Calculated properties

rVV10 gives AsSb4Te7 [#164] a B0 of 37 GPa.
PET-OMAD-S (machine-learned potential) gives Ti2WSi2 [P4/mbm] a B0 of 180 GPa.
PET-OMAD-S (machine-learned potential) predicts that Ga3Al2AsNP3 [C2221] has a B0 of 90 GPa.
MACE-MPA-0 (machine-learned potential) gives PtNiCu2 [P4mm] a B0 of 172 GPa.